formula  space group  case  theory  polycrystalline longitudinal sound velocity [km s⁻¹]  polycrystalline transverse sound velocity [km s⁻¹]  Debye characteristic temperature from elastic data [K]  expt.
Mo2WTa  F-43m, No. 216  -  SevenNet-l3i5 (machine-learned potential)  4.986  1.837  243.9  -
FeSi-type RuSi  P213  -  PET-OMAD-S (machine-learned potential)  6.241  3.301  468.7  -
zinc-blende BP  F-43m  at 5 GPa  PET-OMAD-S (machine-learned potential)  10.82  6.673  979.6  BP (adamantine, F-43m) at ambient pressure: Debye temperature = 975 K (single crystal)
rock-salt SnTe  Fm-3m  -  DFT-PBEsol  3.669  2.154  226.1  longitudinal speed of sound = 3.005 km/s, transverse speed of sound = 1750 m/s, or 1.75 km/s (ultrasonic pulse echo), Debye temperature = 175 K (cubic NaCl, calorimetric, 3-D Debye fit to heat capacity, 50 K to room temperature)
B3 beryllium selenide  -  pressure: 4 GPa  PET-OMAD-S (machine-learned potential)  6.012  3.460  453.1  -
L12 In3Sc  -  -  DFT-PBEsol  3.732  1.925  228.7  -
ordered Rb0.75K0.25I  Pm-3m, No. 221  -  DFT-PBEsol  2.297  1.243  114.1  -
cubic Laves phase LuAl2  Fd-3m  -  PET-OMAD-S (machine-learned potential)  4.908  2.931  363.1  Debye temperature = 269 K (MgCu2 type, from Bloch-Grüneisen fit to resistivity, Bloch-Grüneisen resistivity fit)